KCuMn$_{2}$O$_{6}$ (P-31m) by r2SCAN+U -> density 3.75 g/cm³, energy above competing phases -52 meV/atom
Mn$_{2}$OF$_{2}$ (P-3m1) by r2SCAN+rVV10 -> density 4.75 g/cm³, energy above competing phases 72 meV/atom, cohesive energy 4.75 eV/atom
Pb$_{2}$GaF$_{7}$ (P-1) by DFT (r2SCAN) -> density 7.21 g/cm³, cohesive energy 4.18 eV/atom
LiLaBi (P6$_{3}$/mmc) by r2SCAN+rVV10 -> density 7.28 g/cm³, energy above competing phases -5 meV/atom, cohesive energy 3.70 eV/atom, states at Fermi level 0.51 per eV per atom
Pb$_{3}$BiTe$_{5}$ (P3m1) by DFT (r2SCAN) -> density 7.67 g/cm³, energy above competing phases 60 meV/atom, cohesive energy 2.81 eV/atom, states at Fermi level 0.58 per eV per atom
Cd(NH$_{3}$)$_{2}$Cl$_{2}$ (Cmm2) by r2SCAN+rVV10 -> density 2.77 g/cm³, energy above competing phases -59 meV/atom, cohesive energy 3.24 eV/atom
BaPdP (P2$_{1}$3) by DFT (r2SCAN) -> density 6.35 g/cm³, energy above competing phases -80 meV/atom, cohesive energy 4.28 eV/atom, states at Fermi level 0.31 per eV per atom
Sc$_{3}$SnN (Pm-3m) by DFT (r2SCAN) -> density 5.06 g/cm³, energy above competing phases -10 meV/atom, cohesive energy 5.32 eV/atom, states at Fermi level 0.57 per eV per atom